Computed values

At the r²SCAN level, RbZn₄As₃ in P4/mmm, no. 123 shows a modulus of rigidity of 22 GPa and a Young modulus of 54 GPa.
According to r²SCAN, BaCuSn₃ in I4mm, no. 107 has a modulus of rigidity of 24.8 GPa and a Young modulus of 64.3 GPa.
According to r²SCAN+D4, TbThC in R3m, no. 160 has a modulus of rigidity of 32 GPa and a Young modulus of 82 GPa.
At the r²SCAN level, Th₃Ni₄Si₄ in Immm, no. 71 shows a modulus of rigidity of 68 GPa and a Young modulus of 176 GPa.
According to r²SCAN, EuSi in Cmcm has a modulus of rigidity of 38 GPa and a Young modulus of 92 GPa.
At the r²SCAN level, MgCd₂ZnSe₄ in I-4, no. 82 shows a modulus of rigidity of 19 GPa and a Young modulus of 50 GPa.
According to r²SCAN+rVV10, BaEuN2 in C2/m has a modulus of rigidity of 28 GPa and a Young modulus of 71 GPa.
According to r²SCAN, V₂WMo in F-43m, no. 216 has a modulus of rigidity of 64 GPa and a Young modulus of 176 GPa.
According to r²SCAN, HfCoZn in Imma, no. 74 has a modulus of rigidity of 73 GPa and a Young modulus of 186 GPa.
According to r²SCAN, Sc₂PtSi in Fm-3m, no. 225 has a modulus of rigidity of 24 GPa and a Young modulus of 69 GPa.
At the r²SCAN+U level, wurtzite manganese(II) oxide shows a modulus of rigidity of 26 GPa and a Young modulus of 72 GPa. In the lab, MnO (cubic, Fm-3m) shows a Young's modulus of 173 GPa (293 K, polycrystal average from single-crystal data). In the lab, MnO (rock salt, Fm-3m) shows a shear modulus of 68.9 GPa (303 K, Hill average of single-crystal constants, resonance).
At the r²SCAN level, Sc2CuSe in Cmcm shows a modulus of rigidity of 47 GPa and a Young modulus of 119 GPa.
At the r²SCAN+U level, Zn₂Fe₇O₁₂ in I4₁/amd, no. 141 shows a modulus of rigidity of 71 GPa and a Young modulus of 189 GPa.
According to r²SCAN+rVV10, Dy₄Se₃ in R-3m, no. 166 has a modulus of rigidity of 38 GPa and a Young modulus of 97 GPa.
At the r²SCAN+rVV10 level, CaZrGeO₅ in P-1, no. 2 shows a modulus of rigidity of 60 GPa and a Young modulus of 154 GPa.
According to r²SCAN, KAg₇Rh₈S₁₆ in Cm, no. 8 has a modulus of rigidity of 23 GPa and a Young modulus of 63 GPa.
At the r²SCAN level, Fe4CoIn2 in R-3m shows a modulus of rigidity of 55 GPa and a Young modulus of 145 GPa.
According to r²SCAN+rVV10, CaFeTeO6 in C2 has a modulus of rigidity of 53 GPa and a Young modulus of 138 GPa.
At the r²SCAN level, Nb2VC3 in C2/m shows a modulus of rigidity of 207 GPa and a Young modulus of 498 GPa.
According to r²SCAN, Th₃AsN₃ in R-3, no. 148 has a modulus of rigidity of 50 GPa and a Young modulus of 129 GPa.
According to r²SCAN+U+rVV10, Mn₃PdO₈ in R-3m, no. 166 has a modulus of rigidity of 51 GPa and a Young modulus of 126 GPa.
At the DFT-LDA level, cubic potassium tantalate shows a modulus of rigidity of 135 GPa and a Young modulus of 335 GPa. When it is measured, the shear modulus is 124 GPa and the Young's modulus is 316 GPa.
At the GGA-PBEsol level, TiV₂Ga in Cmcm, no. 63 shows a modulus of rigidity of 54 GPa and a Young modulus of 144 GPa.
At the r²SCAN+rVV10 level, NaZr₂Cl₆F₂ in Immm, no. 71 shows a modulus of rigidity of 12 GPa and a Young modulus of 31 GPa.
According to r²SCAN+rVV10, Sb₄Te₃Se₃ in Pmc2₁, no. 26 has a modulus of rigidity of 9 GPa and a Young modulus of 25 GPa.
At the r²SCAN+rVV10 level, La₃BiSe₆ in Pnnm, no. 58 shows a modulus of rigidity of 29 GPa and a Young modulus of 77 GPa.
According to r²SCAN, MgCu3Au4 in I4/mmm has a modulus of rigidity of 29 GPa and a Young modulus of 82 GPa.
At the r²SCAN+rVV10 level, RbScCl₃ in P6₃/mmc, no. 194 shows a modulus of rigidity of 8 GPa and a Young modulus of 22 GPa.
According to r²SCAN+rVV10, aluminum monoxycarbide (Al₂CO) in P6₃mc, no. 186 has a modulus of rigidity of 138 GPa and a Young modulus of 339 GPa.
At the r²SCAN level, CuGaOS in P4/nmm, no. 129 shows a modulus of rigidity of 33 GPa and a Young modulus of 90 GPa.
According to r²SCAN, Mn₃RuAl₄ in Pmma, no. 51 has a modulus of rigidity of 78 GPa and a Young modulus of 187 GPa.
According to r²SCAN+rVV10, MnGa₂ in P4/mmm, no. 123 has a modulus of rigidity of 66 GPa and a Young modulus of 159 GPa.